Calculated properties

Mg9Si5 [P63/m], Bi substituting for Si (site 3 of 3), 1 in 10 by rSCAN → DOS near EF (about ±0.4 eV) 0.213 states/eV per atom
monoclinic ordered Sc0.5Ga0.25Al0.25N [C2/m, No. 12], (010) facet, 6.1 Å slab by LDA (remark: doubtful: it includes the strain energy of another functional's geometry) → surface formation energy 2.52 J/m²
rhombohedral InS [R-3m, No. 166], 2D form, thickness of 4 layers by rVV10 → electron affinity 5.35 eV
monoclinic TaCsP2O8 [C2/m, No. 12], point defect Si_P, substituted fraction x = 1/6 by HSE06 → lattice parameter a 8.928 Å, b lattice parameter 5.273 Å, lattice parameter c 8.956 Å, average nearest-neighbor distance at the 4-coordinate dopant site 1.620 Å, volume change per atom 0.616 %
tetragonal Al2Cu4Y [I4/mmm, No. 139], (101) facet, 4.0 Å slab by LDA (remark: doubtful: it includes the strain energy of another functional's geometry) → surface formation energy 1.77 J/m²
Au2Ag3 [C2/m] by SG4 → DOS near EF (about ±0.4 eV) 0.262 states/eV per atom
monoclinic Ga2Al3N3As2 [C2, No. 5] by PET-MAD-S 1.6 (machine-learned potential) → polycrystalline longitudinal sound velocity 6.931 km s⁻¹, vt (polycrystal) 3.949 km s⁻¹, Debye temperature from elastic constants 533.2 K
scheelite-type VSmO4 by PBEsol → formation enthalpy -2.86 eV/atom
SrRhZn [Pnma], (110) surface, 7.7 Å film by r2SCAN+D3(BJ)-ATM → surface formation energy 1.13 J/m²
geikielite (TiMgO3), point defect Ru_Ti, substituted fraction x = 1/14 by AM05 → M_tot per cell 2 μB, largest atomic spin magnetic moment 1.376 μB
CuFeCoGe2 [P2/c] by HSE06 → DOS near EF (about ±0.4 eV) 0.289 states/eV per atom
tetragonal ordered Zr2.5Ti0.5Zn2 [P4/mmm, No. 123], (110) facet, 6.9 Å slab by HSE12 (remark: doubtful: it includes the strain energy of another functional's geometry) → surface formation energy 1.85 J/m²
MnSeF [P3m1], sheet, 1 layer by rVV10 (remark: doubtful) → work function 5.23 eV
AlNiSc2, (110) thin film, thickness ~9 Å, Ga replacing the outermost Al atoms by HSE06 → calculated Eg 0.00 eV
orthorhombic ZnCo2Y6 [Immm, No. 71], point defect Fe_Co (9-fold site), substituted fraction x = 1/8 by r²SCAN (remark: doubtful) → DOS near EF (about ±0.4 eV) 0.908 states/eV per atom, electron spin polarization in an energy window around EF -7.82 %, M_tot per cell 2.781 μB, largest atomic spin magnetic moment 2.385 μB
orthorhombic RbKAsOF5 [Imm2, No. 44] by HSE06 → Debye temperature from elastic constants 197.9 K